Task: estimate the r2SCAN+rVV10 result for the reaction N-H* + TiBr4 → N-TiBr3* + HBr (first ligand exchange) on β-Si3N4(0001) surface with 6.0 NH2/nm² and 6.0 NH/nm² (1.50 nm² cell) (remark: not checked against measurements).
Answer: initial-state adsorption energy ΔE_ads (negative if energetically favourable) -0.89 eV, reaction energy from separated reactants to separated products -0.02 eV, reaction energy ΔE_r before product desorption, referenced to the separated reactants -0.19 eV and energy cost of releasing the product molecule from the surface into the gas phase 0.17 eV

Task: estimate the HSE06-D3(BJ)//r2SCAN+rVV10 with a ωB97M-V cluster correction result for the reaction Si-H* + VO(OiPr)3 → Si-VO(OiPr)2* + iPrOH (ligand exchange on a hydrogen-ended surface) on H-covered Si(100)-(2×1) at 1 ML (one H per dimer atom) (1.18 nm² cell) (remark: not checked against measurements).
Answer: binding energy before reaction (negative if bound) -0.83 eV, reaction energy from separated reactants to separated products 0.33 eV, energy of the adsorbed products relative to the separated reactants, before desorption 0.10 eV and E_des (product) 0.23 eV

Q: What does HSE06-D3(BJ)//r2SCAN+rVV10 with a CCSD(T) cluster correction give for the reaction O-InEt2* + NH3 → O-InEt(NH2)* + C2H6 (co-reactant's ligand exchange; following O-H* + InEt3 → O-InEt2* + C2H6; the grafted In is bonded to one O and one OH of the surface) on (101) surface of α-cristobalite SiO2 with 4.9 Q³ silanols per nm² (1.63 nm² cell) (remark: not checked against measurements; includes a rearrangement of the surface)?
A: The initial-state adsorption energy ΔE_ads (negative if energetically favourable) is -0.82 eV.

Task: estimate the rev-vdW-DF2//r2SCAN+rVV10 result for the reaction GeCl2(g) + Cl* → GeCl3* (insertion in a surface bond) at a surface Ge atom on Cl-covered Ge(111) (1.25 nm² cell) (remark: not checked against measurements).
Answer: binding energy before reaction (negative if bound) -0.27 eV and ΔE_rxn from the separated reactants to the product 0.02 eV

Q: What does RPBE//r2SCAN+rVV10 give for the reaction SiH3CH3(g) + H* → SiH2CH3* + H2(g) (exchange with a surface group; the two bonds swap partners) at a surface Sn atom next to Ge on (2×1) phase of H-covered Ge(001) (2.56 nm² cell) (remark: not checked against measurements)?
A: The binding energy before reaction (negative if bound) is 0.18 eV, the reaction energy from separated reactants to separated products is -0.12 eV, the energy of the adsorbed products relative to the separated reactants, before desorption is -0.14 eV and the E_des (product) is 0.02 eV.

Q: What does ωB97M-V//r2SCAN+rVV10 give for the reaction O-H* + Cu(dmap)2 → O-Cu(dmap)* + Hdmap (first ligand exchange; dmap = 1-dimethylamino-2-propoxo) on hydroxylated (0001) surface of α-Al2O3 with a bridging OH density of 15.3 nm⁻² (1.37 nm² cell) (remark: not checked against measurements)?
A: The binding energy before reaction (negative if bound) is -1.83 eV, the reaction energy from separated reactants to separated products is 0.06 eV, the E(separated products, best site found) − E(separated reactants) is -0.35 eV, the energy of the adsorbed products relative to the separated reactants, before desorption is -0.83 eV and the E_des (product) is 0.89 eV.

Task: estimate the r2SCAN+rVV10 result for the reaction O-H* + InCl3 → O-InCl2* + HCl (first ligand exchange) on bixbyite-structure In2O3(111) surface hydroxylated with 3.4 bridge-bonded OH per nm² (1.78 nm² cell) (remark: not checked against measurements).
Answer: binding energy before reaction (negative if bound) -2.83 eV, reaction energy from separated reactants to separated products -0.57 eV, E(separated products, best site found) − E(separated reactants) -0.79 eV, energy of the adsorbed products relative to the separated reactants, before desorption -1.05 eV and E_des (product) 0.48 eV

Q: What does HSE06-D3(BJ)//r2SCAN+rVV10 with a ωB97M-V cluster correction give for the etch step (*Ge)2(*GeH)Si(OH) + H2O(g) → (*Ge)(*GeH)Si(OH)2 + *GeH (H2O breaking the Si-Ge back bond) on (100) surface of Si0.5Ge0.5 whose dimers each carry OH on silicon and H on germanium, on alternate sides of the row (at the Si that starts bonded to O at 1.66, Ge at 2.38, Ge at 2.39 and Ge at 2.46 Å, whose 2.39 Å bond breaks, 1.22 nm² cell) (remark: not checked against measurements; one random arrangement of the alloy)?
A: The binding energy of the reactant to the surface (negative if bound) is -0.61 eV and the reaction energy ΔE_r (product relative to isolated reactants) is -0.45 eV.

Task: estimate the r2SCAN+rVV10 result for the reaction SbH3(g) → SbH2* + H* (dissociative adsorption; SbH2 goes to the In atom and H to the P atom) at two bonded surface atoms (bare In and bare P) on InP(110) (clean surface) (1.47 nm² cell) (remark: not checked against measurements).
Answer: initial-state adsorption energy ΔE_ads (negative if energetically favourable) -0.66 eV and ΔE_rxn (separated reactants → product) -1.20 eV

Task: estimate the RPBE//r2SCAN+rVV10 result for the reaction O-ZnEt* + H2O → O-Zn(OH)* + C2H6 (co-reactant's ligand exchange; following O-H* + ZnEt2 → O-ZnEt* + C2H6; the grafted Zn is bonded to one O and one OH of the surface) on monoclinic HfO2(-111) ALD starting surface with 2.3 terminal hydroxyls and 2.3 bridging hydroxyls (OH) per nm² (1.31 nm² cell) (remark: not checked against measurements).
Answer: binding energy before reaction (negative if bound) -0.69 eV, reaction energy from separated reactants to separated products -1.05 eV, energy of the adsorbed products relative to the separated reactants, before desorption -0.92 eV and E_des (product) -0.13 eV

Task: estimate the r2SCAN+rVV10 result for the etch step HF(g) → F (on 1 Zr) + H (on 1 O) (HF splitting its H-F bond, starting over Zr and O) on monoclinic-phase ZrO2(001) hydroxylated to 7.5 bridging OH per nm² (1.07 nm² cell) (remark: not checked against measurements).
Answer: binding energy of the reactant to the surface (negative if bound) -0.71 eV and reaction energy ΔE_r (product relative to isolated reactants) -1.57 eV

Q: What does r2SCAN+rVV10 give for the reaction Te(C2H5)2(g) → TeC2H5* + C2H5* (dissociative adsorption; TeC2H5 goes to the Ga atom and C2H5 to the As atom) at two bonded surface atoms (bare Ga and bare As) on clean (110) face of GaAs (1.35 nm² cell) (remark: not checked against measurements)?
A: The binding energy before reaction (negative if bound) is -1.41 eV and the ΔE_rxn from the separated reactants to the product is -1.58 eV.